First-principles data

SG4 predicts that LaIrInGa4 (P4/mmm) (remark: doubtful: it includes the strain energy of another functional's geometry) has a formation enthalpy of -0.56 eV per atom. optB88-vdW predicts that the Ta-Ir-Al compound Ta2IrAl3 (P63/mmc) (remark: doubtful: it includes the strain energy of another functional's geometry) has a formation enthalpy of -0.54 eV per atom. HSE gives Cd5Hg2Se7 (R3m) (remark: doubtful: it includes the strain energy of another functional's geometry) a formation enthalpy of -0.63 eV per atom. SOGGA predicts that Zr3Se2Te4 (P-3m1) (remark: doubtful: it includes the strain energy of another functional's geometry) has a formation enthalpy of -0.99 eV per atom. r2SCAN+rVV10 gives Sn3Hg3Se2Te4 (Cm) a formation enthalpy of -0.21 eV per atom. MS0 predicts that In3Al3P4As2 (P3m1) has a formation enthalpy of -0.46 eV per atom. optB88-vdW predicts that the magnesium cadmium mercury sulfide Mg4CdHgS6 (P2/m) has a formation enthalpy of -1.33 eV per atom. GGA-PBEsol gives the Co-Ni compound CoNi2 (Cmcm) a formation enthalpy of 0.00 eV per atom. r²SCAN predicts that VPt2S2Se4 (P-3m1) (spins ferromagnetic) (remark: doubtful: it includes the strain energy of another functional's geometry) has a formation enthalpy of -0.58 eV per atom. PET-OMat-S (machine-learned potential) predicts that the U-Sn compound USn (P4/mmm) (remark: doubtful: it relaxed to a cell whose proportions differ from the given one's by over 8%) has a formation enthalpy of 0.06 eV per atom. GGA-PBEsol predicts that MnPb4S2Te3 (I4mm) has a formation enthalpy of -0.29 eV per atom. GGA-PBEsol predicts that ordered Ta0.375Nb0.625 (R32) has a formation enthalpy of 0.11 eV per atom.